DFT results

compound, symmetry, theory, remark, result
As1 Be1 Ge1 P1, I2_12_12_1, r2SCAN + SOC, "The undoped crystal's own electrons and holes change the coefficient by 10 μV/K or more up to 10¹⁸ per cm³ at 900 K, and the second set's often at heavier doping and lower temperature too. Those values hang on the gap, and on giving electrons and holes the same relaxation time. r2SCAN usually makes a gap too narrow. HSE06 gives these bands a gap of 1.32 eV", thermoelectric power of the undoped crystal parallel to the a axis at 600 K -23 uV/K; thermoelectric power of the undoped crystal parallel to the a axis at 900 K 6 uV/K; thermoelectric power of the undoped crystal parallel to the b axis at 600 K 6 uV/K; thermoelectric power of the undoped crystal parallel to the b axis at 900 K 30 uV/K; intrinsic c-axis thermopower at 600 K 290 uV/K; intrinsic c-axis thermopower at 900 K 209 uV/K
Ag1 Bi1 O4 Zn1, Imma, HSE06 + SOC, -, thermoelectric power of the undoped crystal parallel to the a axis at 300 K -476 uV/K; thermoelectric power of the undoped crystal parallel to the a axis at 600 K -251 uV/K; thermoelectric power of the undoped crystal parallel to the a axis at 900 K -185 uV/K; thermoelectric power of the undoped crystal parallel to the b axis at 300 K -498 uV/K; thermoelectric power of the undoped crystal parallel to the b axis at 600 K -256 uV/K; thermoelectric power of the undoped crystal parallel to the b axis at 900 K -190 uV/K
O2 Pb1, C2/m, r2SCAN + SOC, "The undoped crystal's own electrons and holes change the coefficient by 10 μV/K or more up to 10¹⁹ per cm³ at 300 K, up to 10²⁰ at 600 K and up to 10²¹ at 900 K, and the second set's often at heavier doping and lower temperature too. Those values, of which some even have their sign reversed, hang on the gap, and on giving electrons and holes the same relaxation time. r2SCAN usually makes a gap too narrow. HSE06 gives these bands a gap of 0.77 eV", intrinsic thermopower at 300 K -158 uV/K; intrinsic thermopower at 600 K -110 uV/K; intrinsic thermopower at 900 K -101 uV/K
Bi1 S3 Sb3 Te3, Cm, r2SCAN + SOC, "The undoped crystal's own electrons and holes change the coefficient by 10 μV/K or more up to 10¹⁸ per cm³ at 300 K, up to 10¹⁹ at 600 K and up to 10¹⁹ at 900 K, and the second set's often at heavier doping and lower temperature too. Those values, of which some even have their sign reversed, hang on the gap, and on giving electrons and holes the same relaxation time. r2SCAN usually makes a gap too narrow. HSE06 gives these bands a gap of 0.27 eV", "Seebeck coefficient α (undoped, direction of maximum σ, T = 300 K) -46 uV/K; Seebeck coefficient α (undoped, direction of maximum σ, T = 600 K) -44 uV/K; Seebeck coefficient α (undoped, direction of maximum σ, T = 900 K) -46 uV/K; Seebeck coefficient S of the undoped material at 300 K along the axis of second-highest conductivity -66 uV/K; Seebeck coefficient S of the undoped material at 600 K along the axis of second-highest conductivity -58 uV/K; Seebeck coefficient S of the undoped material at 900 K along the axis of second-highest conductivity -56 uV/K"